| formula | space group | case | functional | volume per atom [A^3/atom] |
|---|---|---|---|---|
| HfZr3P4 | P-6m2 | P-6m2 order with 15% unlike pairs | r2SCAN | 18 |